Relaxed structures from a DFT study of these cases:
- tetrakis(dimethylamido)hafnium adsorbed on a full inhibitor layer of butanethiol (bound by BuSH → C4H9S* + ½ H2; 5.0 per nm²) on Mo(110), with half a layer of O in threefold hollows (2×1)
- the reaction [C4H9S]* + Hf(NMe2)4 → NMe2* + [C4H9S]Hf(NMe2)3 (Hf(NMe2)4 = tetrakis(dimethylamido)hafnium) at a full inhibitor layer of butanethiol (bound by BuSH → C4H9S* + ½ H2; 5.0 per nm²) on Mo(110), with half a layer of O in threefold hollows (2×1)
- the reaction Hf(NMe2)4 → C8H23HfN4* + H* (by C-H scission, on the surface's metal atoms; Hf(NMe2)4 = tetrakis(dimethylamido)hafnium) at a full inhibitor layer of butanethiol (bound by BuSH → C4H9S* + ½ H2; 5.0 per nm²) on Mo(110), with half a layer of O in threefold hollows (2×1)
- the reaction Hf(NMe2)4 → HfC6H18N3* + C2H6N* (Hf(NMe2)4 = tetrakis(dimethylamido)hafnium) at a full inhibitor layer of butanethiol (bound by BuSH → C4H9S* + ½ H2; 5.0 per nm²) on Mo(110), with half a layer of O in threefold hollows (2×1)
- tetrakis(dimethylamido)hafnium adsorbed on a full inhibitor layer of butanethiol (bound by BuSH → C4H9S* + ½ H2; 5.0 per nm²), less one molecule per cell, on Mo(110), with half a layer of O in threefold hollows (2×1)
- the reaction Hf(NMe2)4 → C8H23HfN4* + H* (by C-H scission, on the surface's metal atoms; Hf(NMe2)4 = tetrakis(dimethylamido)hafnium) at a full inhibitor layer of butanethiol (bound by BuSH → C4H9S* + ½ H2; 5.0 per nm²), less one molecule per cell, on Mo(110), with half a layer of O in threefold hollows (2×1)
- the reaction Hf(NMe2)4 → HfC6H18N3* + C2H6N* (Hf(NMe2)4 = tetrakis(dimethylamido)hafnium) at a full inhibitor layer of butanethiol (bound by BuSH → C4H9S* + ½ H2; 5.0 per nm²), less one molecule per cell, on Mo(110), with half a layer of O in threefold hollows (2×1)
- the reaction [C4H9S]* + Hf(NMe2)4 → NMe2* + [C4H9S]Hf(NMe2)3 (Hf(NMe2)4 = tetrakis(dimethylamido)hafnium) at a full inhibitor layer of butanethiol (bound by BuSH → C4H9S* + ½ H2; 5.0 per nm²), less one molecule per cell, on Mo(110), with half a layer of O in threefold hollows (2×1)

They can include metastable forms and reference structures, such as a clean host or a free molecule. Learned potentials proposed many of the starting structures, and made any amorphous part.

A slab (C40H96HfMo104N4O13S8), relaxed in r2SCAN+rVV10 with the first 52 atoms held:
266
Lattice="13.7045 0 0 -5.4097 13.2607 0 0 0 32.5" pbc="T T F"
Mo 2.164 0.51 6
Mo 9.016 0.51 6
Mo -0.361 1.53 6
Mo 6.492 1.53 6
Mo 3.967 2.55 6
Mo 10.819 2.55 6
Mo 1.443 3.57 6
Mo 8.295 3.57 6
Mo -1.082 4.59 6
Mo 5.77 4.59 6
Mo 3.246 5.61 6
Mo 10.098 5.61 6
Mo 0.721 6.63 6
Mo 7.573 6.63 6
Mo -1.803 7.65 6
Mo 5.049 7.65 6
Mo 2.525 8.671 6
Mo 9.377 8.671 6
Mo 0 9.691 6
Mo 6.852 9.691 6
Mo -2.525 10.711 6
Mo 4.328 10.711 6
Mo 1.803 11.731 6
Mo 8.655 11.731 6
Mo -0.721 12.751 6
Mo 6.131 12.751 6
Mo 0 0 8.223
Mo 6.852 0 8.223
Mo 4.328 1.02 8.223
Mo 11.18 1.02 8.223
Mo 1.803 2.04 8.223
Mo 8.655 2.04 8.223
Mo -0.721 3.06 8.223
Mo 6.131 3.06 8.223
Mo 3.606 4.08 8.223
Mo 10.459 4.08 8.223
Mo 1.082 5.1 8.223
Mo 7.934 5.1 8.223
Mo -1.443 6.12 8.223
Mo 5.41 6.12 8.223
Mo 2.885 7.14 8.223
Mo 9.737 7.14 8.223
Mo 0.361 8.161 8.223
Mo 7.213 8.161 8.223
Mo -2.164 9.181 8.223
Mo 4.688 9.181 8.223
Mo 2.164 10.201 8.223
Mo 9.016 10.201 8.223
Mo -0.361 11.221 8.223
Mo 6.492 11.221 8.223
Mo -2.885 12.241 8.223
Mo 3.967 12.241 8.223
Mo 2.19 0.501 10.42
Mo -0.355 1.531 10.415
Mo 1.464 3.546 10.44
Mo 8.32 3.565 10.426
Mo 5.771 4.598 10.415
Mo 3.275 5.618 10.419
Mo 0.73 6.621 10.435
Mo 5.076 7.663 10.443
Mo 6.896 9.688 10.423
Mo 4.355 10.705 10.404
Mo 1.797 11.729 10.434
Mo 8.684 11.727 10.434
Mo 9.026 0.507 10.47
Mo 6.506 1.549 10.462
Mo 3.982 2.557 10.46
Mo 10.818 2.552 10.473
Mo -1.061 4.587 10.493
Mo 10.145 5.618 10.489
Mo 7.577 6.615 10.465
Mo -1.793 7.636 10.454
Mo 2.541 8.669 10.455
Mo 9.384 8.667 10.45
Mo 0.017 9.688 10.498
Mo -2.522 10.709 10.472
Mo -0.711 12.754 10.465
Mo 6.17 12.76 10.482
Mo 1.782 2.064 12.607
Mo 6.265 3.064 12.648
Mo 3.704 4.093 12.632
Mo 7.889 5.12 12.62
Mo 9.815 7.112 12.635
Mo 2.891 7.201 12.64
Mo 0.406 8.254 12.63
Mo 4.89 9.181 12.584
Mo 6.499 11.245 12.639
Mo 3.992 12.302 12.593
Mo 0.152 0.033 12.658
Mo 11.321 1.031 12.701
Mo 8.734 2.059 12.737
Mo -0.725 3.133 12.671
Mo 1.268 5.158 12.672
Mo 5.38 6.139 12.713
Mo 7.302 8.17 12.744
Mo -2.173 9.175 12.705
Mo 2.341 10.291 12.695
Mo -0.289 11.227 12.714
Mo -2.824 12.248 12.699
Mo 1.45 13.25 12.724
Mo 4.305 1.021 12.75
Mo 10.416 4.066 12.779
Mo -1.23 6.165 12.85
Mo 8.975 10.18 12.751
H 3.881 10.451 13.699
O 8.504 0.381 13.839
O 5.985 1.484 13.849
O 3.306 2.474 13.816
O 0.952 3.472 13.779
O 9.404 5.519 13.837
O 7.009 6.503 13.841
O 4.478 7.629 13.845
O 1.993 8.574 13.82
O -0.571 9.569 13.842
O -3.107 10.625 13.849
O 8.078 11.671 13.849
O 5.522 12.573 13.828
O -1.657 4.465 13.886
S -2.416 7.473 14.48
S 1.275 11.581 14.489
S 12.915 1.312 14.562
S 5.122 4.515 14.56
S -1.676 12.906 14.738
S 9.779 2.768 14.842
S 0.543 6.21 14.762
S 8.408 8.864 14.798
H 8.015 4.342 15.295
H 3.572 9.134 15.346
H 2.891 4.193 15.452
H 6.805 10.517 15.533
H -3.935 12.782 15.593
H 11.151 0.312 15.844
H 2.177 1.139 15.837
H 3.561 11.43 15.821
C 2.368 0.064 15.914
C 8.427 3.504 15.857
H 0.761 4.113 15.927
C 3.842 4.481 15.899
H -0.911 4.616 15.852
H 7.646 2.742 15.954
H 9.7 6.692 16.048
H 6.371 8.863 16.048
C 7.187 9.589 15.966
C 12.192 0.536 16.071
C 0.1 4.972 16.056
C 10.764 6.903 16.134
H 7.327 12.857 16.22
H 3.767 5.508 16.27
H -2.403 5.966 16.293
C 0.861 11.59 16.286
C 3.688 8.958 16.41
H -0.194 11.328 16.372
H 7.585 0.019 16.501
H 5.896 0.431 16.466
H 4.482 2.537 16.532
H 6.667 5.599 16.466
H 5.169 11.417 16.539
H 1.466 10.795 16.729
H 3.599 7.933 16.764
C 4.11 11.263 16.75
H -3.138 8.873 16.946
C 1.193 12.956 16.864
H 11.866 2.449 16.954
C 4.253 3.509 16.986
H 9.799 4.635 17.045
H 7.975 6.62 17.003
C 12.321 1.494 17.236
C 8.945 3.972 17.209
C -2.625 7.938 17.194
H -1.554 8.169 17.18
H 8.608 10.627 17.201
C 7.235 5.896 17.349
C 7.878 9.814 17.306
N 3.902 9.908 17.266
H -2.382 11.82 17.288
C -2.607 12.895 17.307
H -0.328 1.696 17.446
C 0.235 5.598 17.429
H 5.176 3.861 17.46
H -0.34 6.527 17.474
H 3.794 11.998 17.494
H 3.742 0.139 17.563
H 2.337 2.766 17.596
H 1.28 5.883 17.6
H 8.454 8.918 17.558
H 9.325 3.114 17.776
H 1.529 8.377 17.847
C 3.152 3.354 18.032
C 7.888 4.705 18.047
H 6.551 6.425 18.02
H -4.586 12.685 18.13
H 10.577 0.759 18.217
H 7.113 3.991 18.348
H 2.719 4.333 18.256
H -1.293 4.418 18.349
H 0.163 9.403 18.271
H 6.35 11.003 18.277
H 0.297 3.705 18.446
C 1.177 12.96 18.389
C -3.637 13.165 18.398
C 11.627 0.945 18.475
H 1.561 0.977 18.451
C -0.239 4.656 18.529
C 6.942 10.102 18.478
H 6.473 1.851 18.572
H 9.582 7.239 18.57
C 10.659 7.447 18.576
H 6.247 9.25 18.553
H 8.11 1.216 18.664
C 0.954 8.766 18.692
H 0.163 12.745 18.747
H 6.652 13.232 18.734
H 4.445 5.779 18.819
H -2.56 6.486 18.783
H 2.9 6.643 18.795
H 1.799 12.136 18.766
C 7.074 1.024 18.957
H 8.366 5.037 18.977
H 4.099 1.74 19.127
H 0.473 7.912 19.183
C 3.646 2.715 19.32
C 3.781 6.429 19.405
Hf 3.779 9.519 19.409
H 11.243 2.84 19.453
H -3.185 9.411 19.467
N 1.781 9.518 19.617
C 11.703 1.876 19.678
C -2.721 8.445 19.678
H 8.408 11.087 19.727
H -2.98 11.595 19.745
H 4.473 12.551 19.729
H 4.411 3.339 19.792
N 4.45 7.651 19.791
H -1.646 8.611 19.757
C 7.689 10.27 19.793
C -3.165 12.672 19.76
C -0.067 5.216 19.934
H 7.02 1.049 20.048
H 12.743 2.063 19.959
H 2.837 2.571 20.041
H 8.243 9.362 20.043
H -2.23 13.158 20.048
H 0.983 5.44 20.142
H -0.635 6.142 20.066
H 6.327 6.742 20.143
H 0.199 10.764 20.244
H 3.442 5.852 20.279
H 11.19 1.46 20.547
H -3.898 12.876 20.544
C 5.592 7.384 20.647
H 7.005 10.49 20.616
H -0.413 4.509 20.691
H -3.081 8.106 20.653
C 0.976 10.112 20.667
C 4.623 12.2 20.753
H 6.101 8.309 20.926
N 4.365 10.783 20.859
H 5.656 12.447 21.035
H 0.466 9.341 21.262
H 1.597 10.71 21.335
H 3.951 12.779 21.402
H 5.287 6.872 21.572
C 4.483 10.303 22.222
H 4.231 9.24 22.287
H 5.503 10.429 22.614
H 3.802 10.845 22.893

A slab (C40H96HfMo104N4O13S8), relaxed in r2SCAN+rVV10 with the first 52 atoms held:
266
Lattice="13.7045 0 0 -5.4097 13.2607 0 0 0 32.5" pbc="T T F"
Mo 2.164 0.51 6
Mo 9.016 0.51 6
Mo -0.361 1.53 6
Mo 6.492 1.53 6
Mo 3.967 2.55 6
Mo 10.819 2.55 6
Mo 1.443 3.57 6
Mo 8.295 3.57 6
Mo -1.082 4.59 6
Mo 5.77 4.59 6
Mo 3.246 5.61 6
Mo 10.098 5.61 6
Mo 0.721 6.63 6
Mo 7.573 6.63 6
Mo -1.803 7.65 6
Mo 5.049 7.65 6
Mo 2.525 8.671 6
Mo 9.377 8.671 6
Mo 0 9.691 6
Mo 6.852 9.691 6
Mo -2.525 10.711 6
Mo 4.328 10.711 6
Mo 1.803 11.731 6
Mo 8.655 11.731 6
Mo -0.721 12.751 6
Mo 6.131 12.751 6
Mo 0 0 8.223
Mo 6.852 0 8.223
Mo 4.328 1.02 8.223
Mo 11.18 1.02 8.223
Mo 1.803 2.04 8.223
Mo 8.655 2.04 8.223
Mo -0.721 3.06 8.223
Mo 6.131 3.06 8.223
Mo 3.606 4.08 8.223
Mo 10.459 4.08 8.223
Mo 1.082 5.1 8.223
Mo 7.934 5.1 8.223
Mo -1.443 6.12 8.223
Mo 5.41 6.12 8.223
Mo 2.885 7.14 8.223
Mo 9.737 7.14 8.223
Mo 0.361 8.161 8.223
Mo 7.213 8.161 8.223
Mo -2.164 9.181 8.223
Mo 4.688 9.181 8.223
Mo 2.164 10.201 8.223
Mo 9.016 10.201 8.223
Mo -0.361 11.221 8.223
Mo 6.492 11.221 8.223
Mo -2.885 12.241 8.223
Mo 3.967 12.241 8.223
Mo 2.19 0.5 10.421
Mo -0.354 1.532 10.416
Mo 1.466 3.547 10.441
Mo 8.319 3.566 10.423
Mo 5.771 4.598 10.416
Mo 3.275 5.619 10.421
Mo 0.73 6.62 10.436
Mo 5.076 7.665 10.441
Mo 9.383 8.665 10.449
Mo 6.896 9.689 10.421
Mo 4.354 10.707 10.404
Mo 1.797 11.729 10.433
Mo 8.685 11.729 10.433
Mo 9.027 0.507 10.472
Mo 6.503 1.548 10.461
Mo 10.821 2.55 10.472
Mo 3.983 2.56 10.462
Mo -1.059 4.586 10.496
Mo 10.146 5.618 10.484
Mo 7.578 6.615 10.465
Mo -1.793 7.634 10.455
Mo 2.541 8.669 10.455
Mo 0.016 9.687 10.499
Mo -2.523 10.706 10.475
Mo -0.713 12.753 10.464
Mo 6.17 12.76 10.485
Mo 1.785 2.069 12.61
Mo 3.71 4.098 12.637
Mo 7.891 5.116 12.62
Mo 9.823 7.108 12.636
Mo 2.891 7.201 12.64
Mo 0.398 8.252 12.632
Mo 4.889 9.184 12.582
Mo 6.499 11.247 12.637
Mo 3.99 12.302 12.595
Mo 0.148 0.044 12.66
Mo 4.303 1.024 12.75
Mo 11.328 1.032 12.718
Mo 8.727 2.058 12.723
Mo -0.717 3.131 12.671
Mo 6.271 3.065 12.652
Mo 1.271 5.16 12.675
Mo 5.384 6.144 12.713
Mo 7.302 8.173 12.738
Mo -2.178 9.169 12.705
Mo 8.977 10.179 12.743
Mo 2.336 10.292 12.69
Mo -0.291 11.227 12.71
Mo -2.826 12.251 12.701
Mo 1.445 13.252 12.722
Mo 10.429 4.067 12.764
Mo -1.239 6.167 12.857
H 3.878 10.452 13.694
O 8.495 0.386 13.834
O 3.311 2.483 13.818
O 0.952 3.473 13.784
O 9.407 5.503 13.831
O 7.019 6.507 13.835
O 4.477 7.633 13.847
O 1.987 8.575 13.815
O -0.579 9.569 13.843
O -3.104 10.622 13.844
O 8.085 11.673 13.84
O 5.521 12.568 13.834
O 5.984 1.483 13.85
O -1.648 4.463 13.884
S -2.438 7.453 14.522
S 1.27 11.578 14.49
S 12.922 1.303 14.587
S 5.155 4.524 14.565
S -1.679 12.914 14.735
S 9.848 2.727 14.788
S 0.548 6.216 14.764
S 8.408 8.865 14.785
H 3.504 9.084 15.306
H 2.91 4.236 15.445
H 8.259 4.398 15.501
H 6.946 10.623 15.524
H -3.935 12.806 15.599
H 2.19 1.157 15.848
H 3.482 11.475 15.819
C 2.374 0.079 15.918
H 11.186 0.254 15.884
H 7.688 2.755 15.859
C 8.553 3.424 15.9
H 0.788 4.133 15.946
C 3.867 4.504 15.892
H -0.891 4.611 15.857
H 6.306 9.007 15.937
C 7.2 9.64 15.927
H 9.595 6.619 16.018
C 12.227 0.495 16.099
C 0.113 4.983 16.066
C 10.662 6.818 16.136
H 7.38 12.825 16.228
H 3.812 5.533 16.264
H 11.186 5.871 16.287
H -0.257 11.246 16.311
H 5.148 11.218 16.314
C 0.8 11.509 16.269
C 3.524 8.948 16.381
H 5.846 0.344 16.542
H 4.388 2.53 16.539
H 2.12 13.172 16.624
H 1.388 10.693 16.691
C 4.117 11.222 16.67
H 3.298 7.951 16.763
C 1.12 12.842 16.927
H 11.848 2.374 17.033
C 4.258 3.526 16.981
H -3.27 8.764 16.989
C -2.754 7.83 17.227
H -1.685 8.071 17.241
N 3.773 9.91 17.219
H 8.726 10.389 17.232
C 12.363 1.44 17.277
C 9.096 3.55 17.314
H 10.035 4.117 17.298
C 7.844 9.74 17.302
H -2.365 11.825 17.273
C -2.595 12.899 17.304
H -0.288 1.697 17.43
H 5.23 3.813 17.397
C 0.225 5.617 17.439
H 4.017 11.987 17.441
H -0.377 6.528 17.474
H 3.751 0.145 17.563
H 1.261 5.93 17.627
H 8.213 8.752 17.6
H 9.343 2.556 17.706
H 2.304 3.004 17.69
H 7.928 5.261 17.884
H 1.24 8.474 17.89
C 3.205 3.487 18.083
H 5.637 7.435 18.068
H 6.532 11.251 18.106
H -4.57 12.667 18.126
H 7.143 3.727 18.193
C 8.108 4.241 18.248
H -1.277 4.384 18.341
H 2.907 4.512 18.334
H 10.732 0.579 18.376
H 6.045 9.599 18.441
C 6.918 10.268 18.388
C 1.045 12.758 18.448
C -3.624 13.149 18.401
H 1.571 0.96 18.471
H 0.337 3.734 18.471
C -0.236 4.665 18.537
H 5.001 5.839 18.46
H 9.444 7.048 18.546
H -0.003 9.588 18.465
C 11.779 0.853 18.559
C 10.508 7.312 18.591
H 6.402 1.64 18.759
H 11.037 6.376 18.809
C 0.733 8.839 18.79
H 1.63 11.895 18.794
H 0.014 12.552 18.757
H 6.892 13.182 18.805
H 8.012 0.944 18.88
C 5.307 6.799 18.897
C 6.957 0.77 19.116
H 4.005 1.758 19.114
H 0.188 7.989 19.217
C 3.683 2.776 19.34
Hf 3.623 9.309 19.308
H 11.321 2.731 19.543
H 6.182 6.607 19.535
H -3.48 9.254 19.494
N 4.219 7.412 19.644
C 11.862 1.804 19.745
C 8.584 4.267 19.694
C -2.964 8.317 19.71
N 1.666 9.405 19.749
H 8.492 10.932 19.707
H -2.932 11.561 19.709
H 3.77 12.109 19.682
H 4.539 3.299 19.779
H 9.555 4.762 19.782
H -1.902 8.547 19.821
C 7.579 10.336 19.753
C -3.147 12.633 19.753
C -0.111 5.241 19.94
H -0.804 2.066 19.959
H 2.898 2.718 20.098
H 8.695 3.25 20.082
H 0.919 5.544 20.147
H -0.745 6.123 20.067
H 7.852 9.338 20.107
H -2.226 13.135 20.06
H 6.857 0.731 20.204
H 7.881 4.795 20.343
H 3.354 5.583 20.266
H 6.918 10.786 20.492
H -3.89 12.796 20.537
H 11.436 1.36 20.648
H 0.249 10.704 20.614
H -0.406 4.513 20.699
C 3.712 6.535 20.68
H 10.376 7.947 20.671
C 4.199 11.857 20.661
H 5.167 12.372 20.727
N 4.336 10.423 20.813
C 0.979 9.934 20.906
H 2.88 7.008 21.208
H 4.493 6.295 21.417
H 0.423 9.147 21.436
H 3.531 12.289 21.421
H 1.69 10.379 21.603
C 4.819 10.04 22.12
H 4.932 8.956 22.18
H 5.795 10.493 22.344
H 4.125 10.36 22.911

A slab (C32H72Mo104O13S8), relaxed in r2SCAN+rVV10 with the first 52 atoms held:
229
Lattice="13.7045 0 0 -5.4097 13.2607 0 0 0 27.5" pbc="T T F"
Mo 2.164 0.51 6
Mo 9.016 0.51 6
Mo -0.361 1.53 6
Mo 6.492 1.53 6
Mo 3.967 2.55 6
Mo 10.819 2.55 6
Mo 1.443 3.57 6
Mo 8.295 3.57 6
Mo -1.082 4.59 6
Mo 5.77 4.59 6
Mo 3.246 5.61 6
Mo 10.098 5.61 6
Mo 0.721 6.63 6
Mo 7.573 6.63 6
Mo -1.803 7.65 6
Mo 5.049 7.65 6
Mo 2.525 8.671 6
Mo 9.377 8.671 6
Mo 0 9.691 6
Mo 6.852 9.691 6
Mo -2.525 10.711 6
Mo 4.328 10.711 6
Mo 1.803 11.731 6
Mo 8.655 11.731 6
Mo -0.721 12.751 6
Mo 6.131 12.751 6
Mo 0 0 8.223
Mo 6.852 0 8.223
Mo 4.328 1.02 8.223
Mo 11.18 1.02 8.223
Mo 1.803 2.04 8.223
Mo 8.655 2.04 8.223
Mo -0.721 3.06 8.223
Mo 6.131 3.06 8.223
Mo 3.606 4.08 8.223
Mo 10.459 4.08 8.223
Mo 1.082 5.1 8.223
Mo 7.934 5.1 8.223
Mo -1.443 6.12 8.223
Mo 5.41 6.12 8.223
Mo 2.885 7.14 8.223
Mo 9.737 7.14 8.223
Mo 0.361 8.161 8.223
Mo 7.213 8.161 8.223
Mo -2.164 9.181 8.223
Mo 4.688 9.181 8.223
Mo 2.164 10.201 8.223
Mo 9.016 10.201 8.223
Mo -0.361 11.221 8.223
Mo 6.492 11.221 8.223
Mo -2.885 12.241 8.223
Mo 3.967 12.241 8.223
Mo 2.192 0.498 10.422
Mo -0.354 1.532 10.42
Mo 1.467 3.543 10.442
Mo 8.32 3.566 10.422
Mo 5.77 4.591 10.418
Mo 3.275 5.612 10.419
Mo 0.731 6.62 10.437
Mo 5.074 7.669 10.445
Mo 2.547 8.655 10.441
Mo 9.378 8.671 10.449
Mo 6.887 9.693 10.423
Mo 4.348 10.713 10.401
Mo 1.807 11.727 10.416
Mo 8.681 11.725 10.43
Mo 9.04 0.506 10.472
Mo 6.5 1.53 10.473
Mo 3.983 2.558 10.462
Mo 10.826 2.551 10.469
Mo -1.059 4.591 10.497
Mo 10.141 5.625 10.479
Mo 7.577 6.619 10.458
Mo -1.796 7.641 10.461
Mo 0.02 9.686 10.504
Mo -2.515 10.708 10.49
Mo -0.719 12.739 10.457
Mo 6.16 12.76 10.496
Mo 1.785 2.061 12.621
Mo 3.708 4.087 12.647
Mo 7.893 5.117 12.614
Mo 9.815 7.122 12.645
Mo 2.894 7.196 12.647
Mo 0.4 8.248 12.638
Mo 4.829 9.216 12.574
Mo 6.461 11.253 12.645
Mo 3.952 12.264 12.633
Mo 0.153 0.031 12.652
Mo 6.854 0.035 12.652
Mo 4.312 1.016 12.736
Mo 11.318 1.051 12.73
Mo 8.731 2.081 12.699
Mo -0.712 3.137 12.68
Mo 6.262 3.093 12.662
Mo 1.273 5.156 12.661
Mo 5.384 6.129 12.704
Mo 7.298 8.178 12.727
Mo -2.185 9.181 12.708
Mo 2.33 10.276 12.662
Mo -2.816 12.239 12.685
Mo 10.439 4.085 12.75
Mo 8.946 10.181 12.753
Mo -0.224 11.256 12.754
Mo -1.253 6.178 12.857
O 8.464 0.402 13.793
O 6.003 1.471 13.821
O 3.316 2.455 13.825
O 0.96 3.483 13.787
O 9.404 5.496 13.829
O 7.021 6.503 13.82
O 4.504 7.669 13.813
O 2.035 8.598 13.8
O -0.57 9.57 13.823
O -3.123 10.623 13.841
O 8.067 11.686 13.834
O 5.509 12.591 13.831
O -1.64 4.476 13.886
S 12.958 1.29 14.568
S 5.148 4.516 14.567
S -2.471 7.466 14.56
S 1.461 11.434 14.627
S 9.93 2.675 14.724
S 0.538 6.268 14.698
S -1.511 12.806 14.668
S 8.284 8.924 14.819
H 6.625 10.601 15.382
H 2.947 4.145 15.507
H -3.783 12.607 15.504
H 8.247 4.175 15.573
H 6.023 8.947 15.636
H 7.794 2.47 15.811
C 6.877 9.615 15.782
H 11.269 0.253 15.937
C 8.607 3.196 15.9
C 3.906 4.427 15.942
H -0.913 4.759 15.899
H 9.498 6.541 15.927
H 1.241 9.439 15.927
H -0.254 10.387 15.939
C -2.873 13.068 15.895
H 2.393 0.891 15.952
H 0.758 4.24 15.962
C 0.829 10.443 16.049
C 12.327 0.462 16.094
C 0.106 5.109 16.067
C 10.54 6.789 16.131
H 7.457 12.773 16.158
H 3.843 5.445 16.336
H 11.094 5.863 16.306
H 4.532 2.456 16.504
C 4.357 3.426 16.986
H 10.109 8.678 17.034
H 12.069 2.325 17.117
H -2.366 11.372 17.098
C -2.481 12.455 17.226
C 12.574 1.367 17.286
C 9.172 3.242 17.31
H 10.002 3.958 17.347
C -3.021 7.777 17.27
C 7.251 9.707 17.252
H -0.061 1.592 17.368
H 5.315 3.746 17.409
C 0.277 5.807 17.403
H -0.285 6.748 17.407
H -1.977 8.09 17.381
H 8.129 10.357 17.364
C 1.231 11.103 17.355
H 2.322 11.145 17.442
H 0.879 12.142 17.36
H -1.501 12.837 17.538
H 9.592 2.264 17.568
H 1.328 6.08 17.552
H 7.552 8.717 17.617
H 2.406 2.849 17.676
H 5.818 11.233 17.736
H 5.225 9.601 17.964
H -4.484 12.337 17.988
C 3.324 3.277 18.099
H 7.691 4.603 18.074
C 6.104 10.241 18.102
H 7.295 2.909 18.299
C 8.119 3.63 18.342
C -3.515 12.736 18.31
H 1.76 0.557 18.411
H -1.248 4.649 18.375
H 9.162 6.794 18.43
H -0.446 10.283 18.421
H 11.008 0.517 18.491
H 0.36 3.986 18.548
H 3.049 4.268 18.48
C 12.077 0.742 18.585
C -0.201 4.926 18.553
C 10.184 7.165 18.576
H 1.022 9.334 18.568
C 0.64 10.361 18.552
H 7.165 13.04 18.738
H 10.794 6.287 18.818
H 4.144 1.428 18.881
C 3.831 2.41 19.244
H 9.557 9.003 19.529
C 6.468 10.311 19.579
H -2.989 11.057 19.575
H 11.796 2.596 19.676
H 4.696 2.873 19.725
C 10.212 8.153 19.733
H 7.361 10.924 19.734
C -3.126 12.138 19.654
C 12.312 1.639 19.793
C 8.688 3.679 19.754
H 9.509 4.398 19.82
H -0.328 1.852 19.919
C -0.069 5.606 19.908
H -0.636 6.54 19.933
H -2.483 8.541 19.892
C 0.948 11.055 19.871
H 0.536 12.068 19.88
H 3.065 2.256 20.007
H 9.079 2.702 20.05
H 6.685 9.316 19.975
H 2.027 11.137 20.027
H -2.185 12.564 20.013
H 0.975 5.85 20.122
H 5.662 10.741 20.176
H -3.888 12.325 20.414
H 7.93 3.97 20.484
H 11.952 1.174 20.713
H -0.436 4.969 20.715
H 9.88 7.692 20.665
H 0.527 10.515 20.721
